rhombohedral BrMn (R-3m, #166) by r2SCAN+U+rVV10 => atomic volume 24.8 Å³/atom
Ba2SnTcO6 (P4/mmm) by DFT-r2SCAN => atomic volume 13.6 Å³/atom
monoclinic Be2N3P (Cc, #9) by DFT-r2SCAN => atomic volume 7.8 Å³/atom
hexagonal Al2Tc (P6422, #181) by DFT-r2SCAN => net spin moment 0.00 μB per atom